Simulation summary

Formula & Space group & System & Method & Remark & Result \\
\hline
cubic BAs & F4̄3m, no. 216 & He interstitial at the (111) coherent twin boundary, a rotation twin, charge 0 & HSE06 on r2SCAN geometries (VASP) & not checked against measurements & minimum segregation energy over the fault sites (E_seg < 0 when bound) -0.414 eV \\
wurtzite GaN & - & indium–calcium complex (In(Ga)–Ca(Ga)), charge 0, spin 1/2, about C1 symmetry, nucleus: Ga with 4 N at 1.93 to 1.96 Å, 1.96 Å from the atom with the most spin & PBEsol on HSE06 geometries & the isotropic part lacks core polarization & ⁶⁹Ga isotropic hyperfine coupling -54.6 MHz; Ga-69 dipolar hyperfine constant A_dip (A∥ = A_iso + 2A_dip) 2.24 MHz \\
indium zinc oxide (amorphous, 1 In per 2 Zn) & - & O atom (bonded to 1 In and 3 Zn; 2.94 Å from the defect) at an O vacancy holding one H (charge +1; as H on metal; the missing O was bonded to 1 In and 3 Zn; nearest metals Zn at 1.7 Å, Zn at 2.0 Å, Zn at 2.3 Å, In at 2.8 Å and In at 3.1 Å) & r2SCAN & not checked against measurements; a learned potential made the glass; includes a lasting rearrangement of the glass; without the cell's charged background, about 0.2 eV higher per unit of positive charge; with the core hole its sign may differ & initial-state O 1s core-level binding energy shift relative to the O average in the defect-free film 0.16 eV; initial-state O 1s core-level shift (CLS) from the same atom's binding energy in the pristine structure 0.06 eV \\
the first transition state in the aqueous cleavage of the Hf-O bond of HfF3-OSi(OH)3 (a cluster model of a silicate of Hf) by H3PO4 & - & 3 further explicit waters, etchant at 1 mol/L, a path on which the metal first binds the new group; at this point: Hf-O forms & B3LYP-D4/C-PCM & - & interatomic distance r(Hf-O) for the bond to the departing group 2.033 Å; imaginary frequency (absolute value) 40 1/cm; Hf-O distance (forming bond) 3.357 Å; forming bond–leaving group bond angle 72 deg \\
Cu(100) (clean surface) & - & C atom (bonded to 2 O and C) of intact adsorbed acetic acid, coverage 0.99 per nm² & PBEsol ΔSCF on r2SCAN+rVV10 geometries & not checked against measurements & C 1s binding energy shift with respect to C bound to 2 O and another C in gaseous AcOH (adsorbate-free surface's work function added) -2.74 eV \\
cubic GaAs & F4̄3m, no. 216 & bismuth on the arsenic sublattice at the As-core Lomer dislocation, Burgers vector 1/2⟨110⟩, line along ⟨110⟩, glide plane (001), core structure: 5/7 ring, one defect per 16.0 Å of line & HSE06 on r2SCAN geometries & not checked against measurements; the crystal between the cell's cores is strongly sheared & stable q (core site, EF 47% of the way from VBM to CBM) 0.00 e; equilibrium charge state q in the bulk for EF = E_VBM + 47% of Eg 0.00 e \\
SiO₂/Al₀.₂₅Ga₀.₇₅N (polar faces) & - & Ga atom (bonded to 1 H at 1.88 Å and 4 N at 1.97 to 2.02 Å; bonded to the added H; 3.9 Å into the Al0.25Ga0.75N from the interface at the N face (000-1) of Al0.25Ga0.75N) at interstitial H (charge -1; 4.5 Å into the Al0.25Ga0.75N from the interface at the N face (000-1) of Al0.25Ga0.75N) in a stack & HSE06 & one small model of the interface & IAO atomic charge of gallium in the electronic ground state 0.82 e \\
cubic MgZn₇Se₈ & F4̄3m, no. 216 & tungsten interstitial, an ordered alloy, in the growth that favours it most, with chemical potentials relative to the elements of 0 eV for W & r2SCAN with HSE06 band edges & a lower state may be missing; an unsure finite-size correction; not checked against measurements & E_f(q = +5, EF = E_VBM) 2.49 eV; E_f(q = +4, EF = E_VBM) 1.86 eV; E_f(q = +3, EF = E_VBM) 1.78 eV \\
rearranged amorphous Al₂O₃ with F & - & one impact of a neutral 25 eV H atom, incident along the normal, aimed at a point 0.1 Å from the highest Al atom, on a line that passes 0.84 Å from F 1.3 Å above the top and 0.10 Å from Al at the top, slab at 0 K, depths below the host's highest atom, negative above it & r2SCAN molecular dynamics & one trajectory, not a mean; a learned potential made the glass & projectile depth after 0.1 fs -4.03 Å; projectile depth after 1 fs -3.40 Å; projectile depth after 2 fs -2.77 Å; projectile depth after 2.9 fs -2.15 Å; projectile depth after 3.8 fs -1.53 Å; projectile depth after 4.9 fs -0.87 Å \\
a-InGaZnO (In:Ga:Zn = 4:1:1) & - & O atom (bonded to 1 In, 1 Ga and 1 Zn; 2.86 Å from the defect) at interstitial H (charge -1; as H on metal; nearest metals Ga at 1.6 Å, Zn at 1.8 Å, In at 2.5 Å, Zn at 2.7 Å and Ga at 3.1 Å) & LAK on r2SCAN geometries & such values missed their lab check; a learned potential made the glass; usually not the lowest form at this charge; includes a lasting rearrangement of the glass & ¹⁷O quadrupolar coupling constant C_Q 3.71 MHz \\
SiO₂(101) (α-cristobalite, 4.9 single silanols/nm²) & - & band of the Hf-Cl stretch of Cl bonded to Hf (one mode per cell) at the reacting site before the step O-HfCl2(OH)* + H2O → O-HfCl(OH)2* + HCl (earlier: HfCl4 binds at O-H and loses Cl as HCl, then H2O replaces the grafted group's Cl with OH, releasing HCl), 1.6 nm² cell & PBEsol & not checked against measurements; less sure, as it couples to atoms that were held; rough, from few k-points & IIR per cell (in-plane, x + y) 26 km/mol \\
cubic TiN & Fm3̄m, no. 225 & freestanding 5.08 nm thick membrane with (100) surface orientation, made, 24 atomic layers & PBEsol on rescaled r2SCAN geometries & not checked against measurements & energy per atom relative to the bulk crystal at 0 K 0.034 eV per atom; surface excess energy based on nominal area at 0 K 1.48 J/m² \\